Simulation summary

With hybrid DFT (HSE06), we obtain for a (100)-oriented surface of orthorhombic In$_{3}$Al$_{2}$N$_{2}$P$_{3}$ (space group Imm2) (7.5 Å film) a calculated band gap of 1.3 eV.
Calculations on neutral oxygen in an interstitial position in tetragonal VPt$_{12}$Au$_{3}$ (space group P4/mmm) (32-atom cell, from the pure elements) with DFT-PBEsol yield a formation energy of 3.2 eV.
Calculations on the (11-20) surface of ZnSiO3 (space group R3m) (11.0 Å film) with PBEsol+D3(BJ) (remark: doubtful: it includes the strain energy of another functional's geometry) yield a surface energy of 0.6 J/m².
Calculations on Te substituting for P (site 3 of 6) in Ga3AlP3As (space group Pmm2) (1 in 12) with r2SCAN+D3(BJ)-ATM yield a substitution energy of 1.7 eV.